{"compound": "H_i in low-density a-InGaZnO4 (ρ = 5.53 g/cm³)", "system": "charge state -1, OH group bound to Zn (1.94 Å) and Ga (2.02 Å) through O, H···O distance to the next O 2.24 Å", "method": "DFT-r2SCAN", "remark": "a learned potential made the glass; this method's wavenumbers just missed their lab check", "harmonic O-H stretch wavenumber [cm-1]": 3760, "O-H bond length [Å]": 0.964, "Bader charge of H [e]": 0.56}
{"compound": "interstitial H in amorphous In-Ga-Zn oxide (In:Ga:Zn = 4:1:1)", "system": "charge +1, as a hydroxyl whose O is bonded to In at 2.15 Å, In at 2.19 Å, In at 2.31 Å, with the next O 1.72 Å from H", "method": "DFT-r2SCAN", "remark": "a learned potential made the glass; this method's wavenumbers just missed their lab check", "harmonic O-H stretch wavenumber [cm-1]": 3148, "O-H bond length [Å]": 0.993, "Bader charge of H [e]": 0.63}
{"compound": "interstitial hydrogen in amorphous indium zinc oxide (In:Zn = 1:1)", "system": "+1 charge, hydroxyl H on an O linked to Zn at 2.18 Å and In at 2.24, 2.25 Å, next O at 1.68 Å from H", "method": "DFT-r2SCAN", "remark": "a learned potential made the glass; this method's wavenumbers just missed their lab check", "harmonic O-H stretch wavenumber [cm-1]": 3252, "O-H bond length [Å]": 0.986, "Bader charge of H [e]": 0.59}
{"compound": "H_i defect in amorphous In-Ga-Zn oxide, cation ratio In:Ga:Zn = 2:2:1", "system": "charge +1, H bonded to an O whose Ga neighbours lie at 1.86 and 1.92 Å, next O at 1.67 Å from the H", "method": "DFT-r2SCAN", "remark": "a learned potential made the glass; this method's wavenumbers just missed their lab check", "harmonic O-H stretch wavenumber [cm-1]": 3070, "O-H bond length [Å]": 0.996, "Bader charge of H [e]": 0.62}